PBEsol run on Mn-Fe-Co compound MnFe2Co in P4mm, (110) face, 3.9 Å slab finished: mean nearest-neighbour distance = 2.355 Å, geometric slab thickness excluding atomic radii = 2.567 Å, minimum interatomic distance = 2.321 Å
PBEsol run on MgCdS2 in P3m1, (11-20) surface, 6.1 Å film finished: mean nearest-neighbour distance = 2.418 Å, geometric slab thickness excluding atomic radii = 4.426 Å, minimum interatomic distance = 2.374 Å